Within GGA-PBEsol, tetragonal FeRhCu2 in I-4m2 is found to have a lowest zone-centre optic mode frequency (negative when imaginary) of 165.8 cm^-1.
Within rev-vdW-DF2, substitutional lithium on the bismuth site in skippenite (Bi2Se2Te) in R-3m (1 out of 14) is found to have a substitution energy E_sub of 0.02 eV.
Within GGA-PBEsol, the (100) surface of orthorhombic BiAlO3 in Pnma (film thickness 5.4 Å) is found to have an E_vac − E_VBM of 5.29 eV.
An ultrathin sheet of monoclinic Cu2Sb2S5 in C2/m (2 ML) was studied in optB88-vdW, where its average DOS within approximately ±0.2 eV of the Fermi level equals 0.547 states/eV per atom.
Within r²SCAN, triclinic ordered LaSe1.75S0.25 in P1 is found to have a formation enthalpy of -2.05 eV per atom.
Substitutional lutetium on the niobium site in triclinic Cu3Nb2O8 in P-1 (1 out of 4) was studied in GGA-PBEsol (remark: not the ground state; doubtful: two programs disagree under PBEsol), where its average DOS within approximately ±0.4 eV of the Fermi level equals 0.324 states/eV per atom, its spin polarisation in the vicinity of the Fermi level equals -11.00 % and its total spin magnetic moment of the cell equals 1.991 μB.
Within GGA-PBEsol, the (11-20) surface of trigonal HfV3In2C2 in P3m1 (film thickness 7.6 Å) is found to have an average DOS within approximately ±0.2 eV of the Fermi level of 0.676 states/eV per atom.
Within GGA-PBEsol, the (110) surface of tetragonal Rh8Ni in I4/mmm (film thickness 5.6 Å) is found to have a surface energy σ of 2.72 J m⁻².
A neutral Hf vacancy in Hf2ZrCo9 in C2/m (36-atom cell) was studied in GGA-PBEsol, where its average DOS within approximately ±0.4 eV of the Fermi level equals 1.352 states/eV per atom, its spin polarisation in the vicinity of the Fermi level equals -43.81 %, its total spin magnetic moment of the cell equals 26.99 μB and its largest on-site spin moment equals 1.297 μB.
Within MACE-MPA-0 (machine-learned potential), rhombohedral LuBiO2 in R-3m is found to have an incompressibility of 125 GPa.
A neutral native lead interstitial in tetragonal CaPb4S5 in I4/m (30-atom cell, μi = μi(pure element)) was studied in GGA-PBEsol, where its energy of formation equals 3.17 eV.
Within r²SCAN, Y4Rh2Au in R-3m is found to have a cell parameter a of 4.876 Å, a lattice parameter c of 23.86 Å, a crystallographic density Dx of 7.691 g/cm³, a mean NN distance of 2.948 Å and a minimum interatomic distance of 2.928 Å.
Within PET-OMat-S (machine-learned potential), the (100) surface of tetragonal BaCaPt in P4/nmm (film thickness 4.7 Å) is found to have a surface energy σ of 0.17 J m⁻².
The (100) surface of tetragonal EuCuOSe in P4/nmm (film thickness 5.9 Å) was studied in BEEF-vdW (remark: doubtful: it includes the strain energy of another functional's geometry), where its surface energy σ equals 0.69 J m⁻².
The (010) surface of Cd3HgS4 in Pmn21 (14.3 Å film) was studied in HSE06, where its mean NN distance equals 2.503 Å, its geometric slab thickness excluding atomic radii equals 12.46 Å and its minimum interatomic distance equals 2.403 Å.
A neutral native gold interstitial in orthorhombic Pd11Au4In9 in Cmmm (48-atom cell, μi = μi(pure element)) was studied in GGA-PBEsol, where its energy of formation equals 1.87 eV.